[HSE06] Zn5RuSc in #123, (001) plane strained biaxially by +2.4%, remaining dimensions unchanged: density of states within about 0.2 eV of the Fermi level = 0.527 states/eV per atom, energy relative to the unstrained cell = 10.59 meV/atom, mean in-plane stress, positive in tension = 3.940 GPa
[PBEsol] CdCu2GeSeS3 in #1, ordering with P1 symmetry, 67% of pairs unlike: volume = 20.2 Å³/atom
[PBEsol] Cu4Ge2Se3S3 in Pmm2, Pmm2 order with 50% unlike pairs: reflectance at 589 nm = 25.12 %, refractive index at 589 nm = 2.414, extinction coefficient at 589 nm = 1.113, refractive index at 193 nm = 2.018, extinction coefficient at 193 nm = 1.683
[r2SCAN] ordered Si0.5Ge0.5 in #51: elastic Debye temperature = 474.5 K
[HSE12s] B2SbAs in #8, +3% [100] uniaxial strain: calculated band gap = 1.05 eV
[r2SCAN] CuCo3Ta2 in #166: density of states within about 0.2 eV of the Fermi level = 0.900 states/eV per atom, shear modulus (Hill average) = 125.5 GPa, Young's modulus (Hill average) = 323.3 GPa, elastic constant C11 = 441.4 GPa, elastic constant C12 = 155.1 GPa, elastic constant C13 = 162.6 GPa
[HSE06] SrNaSb in #194, ε = +1% along [1-100], all other strain components zero: calculated smallest direct gap = 0.224 eV, energy relative to the unstrained cell = 0.267 meV/atom, uniaxial stress, positive in tension = 0.430 GPa
[r2SCAN+D3(BJ)] C4Br6 in #12 (remark: doubtful): mean electron mass = 1.79 m_e
[PBEsol] NbFeIrNi in Pmmm, -1.5% biaxial strain in the (001) plane: net moment = 0.37 μB/atom
[M05] InAl4PSb4 in I-4, at 1 GPa: calculated smallest direct gap = 2.738 eV
[MS-B86bl] MgMn2Cl6 in C2/m (remark: not the ground state): net moment = 1.11 μB/atom
[SevenNet-0 (machine-learned potential)] AgCd2AlS4 in Ama2: energy of formation = -0.65 eV/atom
[LDA] Ag2Si3 in #194, in the unit cell of Ag2Ge3: density of states within about 0.2 eV of the Fermi level = 0.392 states/eV per atom
[r2SCAN] Sr2OTe in #129, at 2 gigapascals: hole mass (harmonic mean over directions) = 0.683 m_e, median energy of the optical transitions = 6.095 eV
[TM] AlNiPdZr in #187: volume = 15.7 Å³/atom
[r2SCAN] Rb2PdSSe in C2/m, C2/m order with 50% unlike pairs (remark: doubtful): hole mass (harmonic mean over directions) = 1.229 m_e
[r2SCAN] Fe3Pd2Co3 in #156: density of states within about 0.2 eV of the Fermi level = 0.895 states/eV per atom, spin polarisation near the Fermi level = -70.53 %, largest spin moment on one atom = 2.935 μB
[r2SCAN50] K2UO4 in Cmmm: calculated band gap = 7.73 eV
[SevenNet-0 (machine-learned potential)] BiCuPdSeS in #36: energy of formation = -0.30 eV/atom
[PBEsol] Ac2MgO4 in #139: lattice constant a = 3.933 Å, lattice constant c = 13.02 Å, density = 8.944 g/cm³, mean distance to the nearest neighbour = 2.195 Å
[PBEsol] ZrTi2VC4 in C2/m, -3.6% biaxial strain in the (001) plane: calculated band gap = 0.00 eV
[TM] SrAuIn3 in I4mm (remark: doubtful: it includes the strain energy of another functional's geometry): energy of formation = -0.43 eV/atom
[OFR2] TlY3 in #221: volume = 27.8 Å³/atom
[TASK] ferroelectric lithium metatantalate in #161, +2% [1-100] uniaxial strain (remark: doubtful): hole mass (harmonic mean over directions) = 2.309 m_e